1. ordered MgSe₀.₇₅Te₀.₂₅ [Cm, monoclinic]: TASK (remark: doubtful) reciprocal of the direction-averaged inverse hole effective mass 0.741 m_e
2. lead zirconium titanium oxide (Pb₂ZrTiO₆) [P4mm, tetragonal]: mBJ reciprocal of the direction-averaged inverse hole effective mass 0.651 m_e
3. Li4Ge2Se5S [P1]: AM05 (remark: doubtful) reciprocal of the direction-averaged inverse hole effective mass 0.652 m_e
4. PbCdSSe [R3m, rhombohedral]: DFT (PBE) reciprocal of the direction-averaged inverse hole effective mass 0.469 m_e
5. silver gallium bromide (AgGaBr₄) [C2/m, monoclinic], freestanding sheet, 2 layers: PBE+D3 reciprocal of the direction-averaged inverse hole effective mass 0.952 m_e
6. cubic perovskite CsCdBr₃: DFT (r2SCAN) (remark: doubtful) reciprocal of the direction-averaged inverse hole effective mass 1.297 m_e
7. Sn₃SSe₅ [Cm, monoclinic]: PBE+D3(BJ) reciprocal of the direction-averaged inverse hole effective mass 0.576 m_e
8. Sr4ZrSn3O12 [P4/m]: DFT (PBEsol) (remark: doubtful) reciprocal of the direction-averaged inverse hole effective mass 2.268 m_e
9. ordered SnS₁.₂₅Se₀.₇₅ [Pm, monoclinic]: LAK (remark: doubtful) reciprocal of the direction-averaged inverse hole effective mass 0.475 m_e
10. cesium tin lead fluoride (Cs₄SnPb₃F₁₂) [Im3̄m, cubic]: DFT (PBEsol) reciprocal of the direction-averaged inverse hole effective mass 0.295 m_e
11. CdSnGe₂O₇ [C2, monoclinic]: DFT (PBE) reciprocal of the direction-averaged inverse hole effective mass 2.671 m_e
12. 2H-WSSe [P63mc], sheet, 2 layers: r²SCAN+D3(BJ) reciprocal of the direction-averaged inverse hole effective mass 1.151 m_e
13. CdZnAl₃GaO₈ [R3m, rhombohedral]: DFT (PBEsol) reciprocal of the direction-averaged inverse hole effective mass 0.997 m_e, mixing energy relative to CdZnGa₄O₈ and CdZnAl₄O₈ in the F4̄3m structure 3.618 meV/atom
14. magnesium cadmium mercury iodide (Mg₂CdHgI₈) [Pm, monoclinic]: PBE+D3(BJ) (remark: doubtful) reciprocal of the direction-averaged inverse hole effective mass 1.369 m_e
15. In₃AlGa₂P₅As [P1, triclinic]: WC reciprocal of the direction-averaged inverse hole effective mass 0.145 m_e
16. SnSi₂GeO₈ [Pmmm, orthorhombic]: DFT (PBEsol) reciprocal of the direction-averaged inverse hole effective mass 1.379 m_e, largest normal-mode wavenumber at the simulation cell's Brillouin-zone center 913.0 cm^-1
17. cubic BaSnO₃: DFT (PBE) (remark: doubtful) reciprocal of the direction-averaged inverse hole effective mass 1.006 m_e
18. MgZnSnSiO₆ [R3, rhombohedral]: DFT (PBE) reciprocal of the direction-averaged inverse hole effective mass 3.760 m_e, polycrystalline shear modulus in the Voigt-Reuss-Hill approximation 60.75 GPa, E_Hill 152.2 GPa, elastic stiffness constant C11 287.4 GPa, elastic stiffness constant C12 101.2 GPa, elastic stiffness constant C13 17.38 GPa
19. thallium indium sulfide (TlIn₃S₄) [I4̄2m, tetragonal]: DFT (r2SCAN) reciprocal of the direction-averaged inverse hole effective mass 0.477 m_e
20. Bi₂Sb₂SeSTe₄ [Cm, monoclinic]: optB88-vdW reciprocal of the direction-averaged inverse hole effective mass 0.094 m_e
21. Ba₆SiGeO₁₀ [I4̄2m, tetragonal]: DFT (PBE) (remark: doubtful) reciprocal of the direction-averaged inverse hole effective mass 1.204 m_e
22. scandium aluminum indium oxide (ScAlIn₂O₆) [R3, rhombohedral]: DFT (PBEsol) (remark: doubtful) reciprocal of the direction-averaged inverse hole effective mass 2.433 m_e
23. Ga2SeS [P63mc], sheet, 1 layer: r²SCAN+D3(BJ) reciprocal of the direction-averaged inverse hole effective mass 3.129 m_e
24. Al2TaNbO8 [Cm]: RPBE reciprocal of the direction-averaged inverse hole effective mass 2.852 m_e
25. B₂TaNbO₈ [I4̄m2, tetragonal]: DFT (PBE) reciprocal of the direction-averaged inverse hole effective mass 1.883 m_e, polycrystalline shear modulus in the Voigt-Reuss-Hill approximation 151.3 GPa, E_Hill 380.7 GPa, largest normal-mode wavenumber at the simulation cell's Brillouin-zone center 956.1 cm^-1, mixing energy relative to BNbO₄ and BTaO₄ in the I41/amd structure 0.039 meV/atom, ν_VRH 0.258
26. In₃Al₂P₃As₂ [Cm, monoclinic]: DFT (PBE) reciprocal of the direction-averaged inverse hole effective mass 0.167 m_e
27. GaAl3Sb3As [Pm]: DFT (PBEsol) reciprocal of the direction-averaged inverse hole effective mass 0.178 m_e, polycrystalline shear modulus in the Voigt-Reuss-Hill approximation 30.65 GPa, E_Hill 77.95 GPa, largest normal-mode wavenumber at the simulation cell's Brillouin-zone center 332.0 cm^-1, mixing energy relative to GaAl₃Sb₄ and GaAl₃As₄ in the Pm structure 19.59 meV/atom, ν_VRH 0.272
28. BN [P6̄m2, hexagonal], freestanding sheet, 1 layer: DFT (PBEsol) reciprocal of the direction-averaged inverse hole effective mass 0.633 m_e
29. ordered AlAs₀.₇₅P₀.₂₅ [P4̄3m, cubic]: DFT (PBEsol) reciprocal of the direction-averaged inverse hole effective mass 0.256 m_e, polycrystalline shear modulus in the Voigt-Reuss-Hill approximation 40.74 GPa, E_Hill 103.7 GPa, largest normal-mode wavenumber at the simulation cell's Brillouin-zone center 395.9 cm^-1, mixing energy relative to AlAs and AlP in the F4̄3m structure 4.945 meV/atom, ν_VRH 0.272
30. Zn₃CdS₂Se₂ [Pm, monoclinic]: DFT (PBE) reciprocal of the direction-averaged inverse hole effective mass 0.272 m_e, polycrystalline shear modulus in the Voigt-Reuss-Hill approximation 24.66 GPa, E_Hill 64.78 GPa, largest normal-mode wavenumber at the simulation cell's Brillouin-zone center 277.2 cm^-1, mixing energy relative to Zn₂SSe and Cd₂SSe in the R3m structure 31.82 meV/atom, ν_VRH 0.313
31. berndtite (SnS₂) [P3̄m1, trigonal], freestanding sheet, 2 layers: LDA (VWN) reciprocal of the direction-averaged inverse hole effective mass 0.430 m_e
32. CrOCl [Pmmn, orthorhombic], freestanding sheet, 2 layers: vdW-DF-C09 reciprocal of the direction-averaged inverse hole effective mass 0.553 m_e, maximum local spin moment 2.846 Bohr magnetons